First-principles data

| Formula | Space group | Theory | Energy of formation [eV per atom] |
|---|---|---|---|
| In₃Nb₂Ti₄ | C2/m, #12 | r2SCAN | -0.1 |